At the r²SCAN+U level, monoclinic MnP2O8 (#15) shows a mean on site force constant (Mn) of 490 N/m, a mean on site force constant (P) of 954 N/m and a mean on site force constant (O) of 362 N/m. According to r²SCAN+rVV10, monoclinic PtTe2S6 (#12) has a mean on site force constant (Pt) of 354 N/m, a mean on site force constant (Te) of 147 N/m and a mean on site force constant (S) of 123 N/m. At the r2SCAN meta-GGA level, PdPtS2 (Pmmm) shows a mean on site force constant (Pd) of 197 N/m, a mean on site force constant (Pt) of 244 N/m and a mean on site force constant (S) of 238 N/m. According to r2SCAN meta-GGA, Ca2NI (P63/mmc) has a mean on site force constant (Ca) of 97 N/m, a mean on site force constant (N) of 96 N/m and a mean on site force constant (I) of 66 N/m. According to r2SCAN meta-GGA, cubic Ba2BiAlO6 (#225) has a mean on site force constant (Ba) of 129 N/m, a mean on site force constant (Bi) of 460 N/m, a mean on site force constant (Al) of 175 N/m and a mean on site force constant (O) of 144 N/m. At the r2SCAN meta-GGA level, tetragonal HfFe4Al8 (#139) shows a mean on site force constant (Hf) of 121 N/m, a mean on site force constant (Fe) of 191 N/m and a mean on site force constant (Al) of 146 N/m. At the r2SCAN meta-GGA level, CsCl-type YbRh shows a mean on site force constant (Yb) of 114 N/m and a mean on site force constant (Rh) of 85 N/m. At the r2SCAN meta-GGA level, rhombohedral MgCr2SnSe6 (#146) shows a mean on site force constant (Mg) of 77 N/m, a mean on site force constant (Cr) of 137 N/m, a mean on site force constant (Sn) of 141 N/m and a mean on site force constant (Se) of 115 N/m. According to r²SCAN+rVV10, Mn(SCN)2 (C2/m) has a mean on site force constant (Mn) of 112 N/m, a mean on site force constant (C) of 765 N/m, a mean on site force constant (N) of 622 N/m and a mean on site force constant (S) of 226 N/m. According to r2SCAN meta-GGA, trigonal SrZn2F6 (#162) has a mean on site force constant (Sr) of 119 N/m, a mean on site force constant (Zn) of 187 N/m and a mean on site force constant (F) of 97 N/m. According to r2SCAN meta-GGA, rhombohedral BaZnCr2O8 (#148) has a mean on site force constant (Ba) of 65 N/m, a mean on site force constant (Zn) of 120 N/m, a mean on site force constant (Cr) of 1001 N/m and a mean on site force constant (O) of 266 N/m. At the r2SCAN meta-GGA level, cubic Ba2ScVO6 (#225) shows a mean on site force constant (Ba) of 126 N/m, a mean on site force constant (Sc) of 208 N/m, a mean on site force constant (V) of 319 N/m and a mean on site force constant (O) of 155 N/m.